Calculated properties

We ran MACE-MPA-0 (machine-learned potential) on the Hf2TiCrC4(010) surface in C2/m, No. 12 (6.3 Å thick) and found that its γ_surf is 2.77 J/m^2.
We ran EAM (force field) on the Au4Ag5(110) surface in I4/mmm, No. 139 (18.3 Å thick) and found that its γ_surf is 1.22 J/m^2.
We ran PBEsol on the vanadium(001) surface in Pm-3n, No. 223 (8.9 Å thick) and found that its γ_surf is 2.86 J/m^2. Experimentally, V (bcc, Im-3m) has a mean surface energy of 2.5 J/m².
We ran PBEsol on the (101) surface of Ga2Te5 in I4/m (20.6 Å film) and found that its γ_surf is 0.34 J/m^2.
We ran PBEsol on the (100) surface of MoPt4 in I4/m (6.2 Å film) and found that its γ_surf is 2.92 J/m^2.
When the ordered KPbAs0.5Sb0.5(11-20) surface in P3m1, No. 156 (8.8 Å thick) is calculated with rSCAN (remark: doubtful: it includes the strain energy of another functional's geometry), the γ_surf is 0.37 J/m^2.
We ran HISS on the Mg3ZnAl(110) surface in C2/m, No. 12 (4.2 Å thick) (remark: doubtful: it includes the strain energy of another functional's geometry) and found that its γ_surf is 0.71 J/m^2.
When the ordered Cd0.75Zn0.25S0.75Te0.25(010) surface in Cm, No. 8 (4.1 Å thick) is calculated with HISS (remark: doubtful: it includes the strain energy of another functional's geometry), the γ_surf is 0.24 J/m^2.
When the ordered GaP0.2As0.4Sb0.4(010) surface in Cm, No. 8 (8.2 Å thick) is calculated with LDA (remark: doubtful: it includes the strain energy of another functional's geometry), the γ_surf is 0.72 J/m^2.
When the SrAuAs(110) surface in I4_1md, No. 109 (7.7 Å thick) is calculated with PET-OMAD-S (machine-learned potential), the γ_surf is 0.64 J/m^2.
When the (110) surface of VRu2Zn in Fm-3m (4.2 Å film) is calculated with r²SCAN+SOC (remark: doubtful: it includes the strain energy of another functional's geometry), the γ_surf is 2.37 J/m^2.
When the Ti3VC2P2(11-20) surface in P3m1, No. 156 (7.8 Å thick) is calculated with r2SCAN, the γ_surf is 2.42 J/m^2.